Calculated properties

r²SCAN+rVV10 run on a parallel bilayer of GaS with its upper layer shifted 1/6 of the cell's long diagonal from AbbA AbbA stacking, under a vertical pressure of 2 GPa, sites lettered from the bottom, anions in capitals, AbbA BccB is at 1/3 (remark: not checked against measurements) finished: relative energy (enthalpy) with respect to AbbA BccB stacking = 85.82 meV per unit cell, interlayer separation measured between the facing planes of atoms = 3.239 Å, electrostatic potential step Δφ across the slab (vacuum above minus below) = -3.1 mV